Simulation summary

Compound; System; Functional; Bond length from Sb to the ligand's phosphoryl O [Å]; Length of the shortest Sb–OH bond [Å]; max. antimony–hydroxide bond length r(Sb–OH) [Å]; Sb–OH2 bond length [Å]
[Sb(HPO4)(OH)2(H2O)]⁻ anion in water; "seesaw, singlet, ligand bound by 1 phosphoryl O, protonated at phosphoryl O; ligand, in any protonation state: phosphate"; B3LYP-D4/C-PCM with no outer waters; 2.096; 1.996; 2.045; 2.617